Calculated properties

a mean-field microkinetic model on r2SCAN+rVV10//rev-vdW-DF2 (worse than guessing on published processes) predicts that thermal ALD of Mo on Mo(110) from MoO2Br2, then HCOOH (doses: 10 Pa for 2 s then 100 Pa for 10 s, with 5 s purges) (remark: this model missed its lab check; saturation is unsure, as dense layers rebuild the surface; no growth of Mo, with solid C favoured; that may be false, as this functional puts deposition too far uphill) has a net Mo gain per ALD cycle at a substrate temperature of 200 °C of 0.00 atoms/nm².